Within PBEsol on HSE06 geometries, silver replacing silicon (Ag_Si) in 3C-silicon carbide (F-43m) (3C polytype, charge +1, spin 1, about C3v symmetry, nucleus: Si with 4 C at 1.87 to 1.89 Å, 3.76 Å from the atom with the most spin, mean of 3 alike) is found to have a Voronoi atomic spin population ρ of 0.006 electrons.
Within PBEsol on HSE06 geometries, the niobium-nitrogen pair (Nb_Hf–N_i) in monoclinic hafnia (P21/c) (charge -1, spin 1/2, about C1 symmetry, nucleus: Nb with 7 O at 2.00 to 2.33 Å and 1 N at 2.10 Å, part of the defect and with the most spin) (remark: this charge is never the stable one) is found to have a Voronoi atomic spin population ρ of 0.710 electrons.